When a free-standing (010) film of 2 cation layers cut from antipolar orthorhombic (Pbca) ZrO2 (indexed on a 10.1 × 5.3 × 5.1 Å cell, bare) is calculated with r²SCAN on r²SCAN+rVV10 geometries (remark: not checked against measurements), the energy of the crystal that it was cut from relative to the bulk monoclinic (P21/c) phase is 39.8 meV per cation.
When a substrate-free HfO2 film 5 cation layers thick, cut parallel to the (100) plane of the cubic Fm-3m crystal (bare slab, symmetry preserved) is calculated with HSE06 on r²SCAN+rVV10 geometries (remark: not checked against measurements), the energy of the crystal that it was cut from relative to the bulk monoclinic (P21/c) phase is 237.2 meV per cation.